Simulation summary

With r2SCAN, we obtain for orthorhombic SrGe₂B₂O₈ (space group Pnma) (evaluated at temperature T = 600 K) a lattice thermal conductivity κ_L of 2.0 W/m-K, an isotopically pure lattice thermal conductivity of 2.0 W/m-K, a κ_L at 100 nm grain size of 1.7 W/m-K, a lattice thermal diffusivity α_L of 0.66 mm²/s, an isochoric heat capacity per unit volume of 3.00 MJ/(m³ K) and a heat-capacity-weighted anharmonic phonon linewidth as a percentage of frequency of 4.3.
With r2SCAN+rVV10, we obtain for monoclinic Sr₃Ga₂Sb₄ (space group C2/c) (evaluated at temperature T = 600 K) a phononic part of the thermal conductivity for heat flow along the crystallographic a axis of 0.74 W/m-K, a b-axis lattice thermal conductivity of 0.82 W/m-K and a LTC along the c-axis of 0.59 W/m-K.
With r2SCAN, we obtain for LiSr3As2H (space group Pnma) (at 300 K) a lattice thermal conductivity κ_L of 2.3 W/m-K, an isotopically pure lattice thermal conductivity of 2.4 W/m-K, a κ_L at 100 nm grain size of 1.8 W/m-K, a lattice thermal diffusivity α_L of 1.6 mm²/s, an isochoric heat capacity per unit volume of 1.45 MJ/(m³ K) and a heat-capacity-weighted anharmonic phonon linewidth as a percentage of frequency of 1.6.
Calculations on rhombohedral BaSr₂(PO₄)₂ (space group R-3m) (evaluated at temperature T = 300 K) with r2SCAN yield a lattice thermal conductivity κ_L of 1.8 W/m-K, an isotopically pure lattice thermal conductivity of 1.8 W/m-K, a κ_L at 100 nm grain size of 1.6 W/m-K, a lattice thermal diffusivity α_L of 0.83 mm²/s, an isochoric heat capacity per unit volume of 2.20 MJ/(m³ K) and a heat-capacity-weighted anharmonic phonon linewidth as a percentage of frequency of 3.6.
With r2SCAN+rVV10, we obtain for orthorhombic Cs₂PdSb₂ (space group Cmcm) (evaluated at temperature T = 300 K) a phononic part of the thermal conductivity for heat flow along the crystallographic a axis of 0.31 W/m-K, a b-axis lattice thermal conductivity of 0.28 W/m-K and a LTC along the c-axis of 0.54 W/m-K.
Calculations on orthorhombic CaYCuTeS₂ (space group Cmcm) (evaluated at temperature T = 300 K) with r2SCAN yield a phononic part of the thermal conductivity for heat flow along the crystallographic a axis of 3.9 W/m-K, a b-axis lattice thermal conductivity of 1.6 W/m-K and a LTC along the c-axis of 3.2 W/m-K.
Calculations on Li2SrSnS4 (space group I-42m) (at 300 K) with r2SCAN yield a lattice thermal conductivity κ_L of 2.4 W/m-K, an isotopically pure lattice thermal conductivity of 2.5 W/m-K, a κ_L at 100 nm grain size of 1.9 W/m-K, a lattice thermal diffusivity α_L of 1.5 mm²/s, an isochoric heat capacity per unit volume of 1.66 MJ/(m³ K) and a heat-capacity-weighted anharmonic phonon linewidth as a percentage of frequency of 2.6.
With r2SCAN+rVV10, we obtain for defect chalcopyrite CdAl2Te4 (space group I-4) (at 600 K) a phononic part of the thermal conductivity for heat flow along the crystallographic a axis of 1.7 W/m-K, a b-axis lattice thermal conductivity of 1.7 W/m-K and a LTC along the c-axis of 1.8 W/m-K.